With r2SCAN+rVV10, we obtain for YAlC (Cmcm) a net magnetic moment μ of 0.0 Bohr magnetons per atom.
With Boltzmann equation in PET-MAD, on a structure that the potential relaxed and DFT didn't, we obtain for Li₈SnO₆ (R3̄) (temperature: 300) an off-diagonal fraction κ_OD/κ_L at room temperature (phonon Boltzmann transport, MLFF) of 19 %, a four-phonon scattering fraction for heat-carrying phonons at room temperature (BTE, MLIP) of 13 % and a phonon mean free path at which the normalized cumulative κ_L reaches 0.5 (BTE with an MLFF, T = 300 K) of 19.6 nm.
Calculations on CsIBr₂ (Cmcm) with r2SCAN+rVV10 yield a net magnetic moment μ of 0.0 Bohr magnetons per atom.
Calculations on SrTa₂N₄ (Cmcm) with r²SCAN yield a m*_e along the lightest axis of 0.28 m_0, a maximum directional electron effective mass of 0.89 m_0, an electron effective mass for density of states calculations of 0.56 m_0, an energy of the next band above the CBM at the same k-point, relative to the CBM of 0.87 eV, a minimum CB to CB+1 separation ΔE_min around the CBM of 0.57 eV and a minimum eigenvalue of the hole effective-mass tensor of 0.63 m_0.
With r2SCAN+rVV10 with independent particles and HSE06's gap, we obtain for LiAgSn2Te3 (R3m) (gap: HSE06, wavelength: 589, thickness: 500) an independent-particle electronic dielectric constant of 20.34.
Calculations on Zr₃N₂Te₂I₂ (C2/m) with r2SCAN+rVV10 yield a net magnetic moment μ of 0.0 Bohr magnetons per atom.
Calculations on Ba2AsCl (R-3m) with r2SCAN+rVV10 yield a ΔE_f of -2.0 eV/atom.
With an independent-particle absorption spectrum (r2SCAN, shifted to HSE06's gap), we obtain for ThHfO₄ (C2/c) an independent-particle electronic dielectric constant of 4.10, a static birefringence Δn (IPA) of 0.039, an index of refraction n(λ → ∞) at the independent-particle level of 2.02, a Δn at 589 nm (for hν < direct E_g) of 0.041, a refractive index at 589 nm (for photon energies below the direct gap) of 2.05 and a spread in the absorption edge across light polarizations of 0.21 eV.
Calculations on La3O4Br (R-3m) with HSE06 yield a calculated band gap E_g of 4.9 eV.
With r2SCAN+rVV10, we obtain for LiF₂ (C2/m) a volume per atom of 11 A^3/atom.
With r²SCAN, we obtain for PtGaGe (P4/nmm) a photon-energy span of the hyperbolic band of 0.00 eV, a chroma C* of 11, a L* of 83, an a* (redness/greenness) of 1, a b* value of 11 and a smallest principal value of ħω_p of 6.01 eV.
With r2SCAN+D4, we obtain for Li3Rh (P-3m1) a volume per atom of 14 A^3/atom.
Calculations on Hf₃HF₁₁ (P1) with r²SCAN yield a calculated direct band gap of 3.72 eV.
With r2SCAN+rVV10, we obtain for Ba₃ReN₃ (P6₃/m) a volume per atom of 23 A^3/atom.
With r2SCAN, of the electrons alone, at long wavelengths, we obtain for InTiNbO₆ (P4₂nm) a RI of 2.407 and a linear birefringence of 0.084.
Calculations on CaNiZnSi (Cmcm) with r²SCAN yield a photon-energy span of the hyperbolic band of 0.00 eV, a chroma C* of 13, a L* of 82, an a* (redness/greenness) of -1, a b* value of 13 and a smallest principal value of ħω_p of 5.04 eV.